V_O in amorphous In-Ga-Zn-O (In:Ga:Zn = 1:1:2 at. ratio) (structure 5, 162 atoms per cell) was studied in DD-PBE0 + transition-state theory with r2SCAN prefactors (remark: a learned potential made the glass; not checked against measurements), where its Ea of defect diffusion in charge state +2, 100–400 °C equals 1.27 eV and its log10 of the diffusion pre-exponential factor D0 in cm²/s, charge state +2, 100 to 400 °C equals -1.6.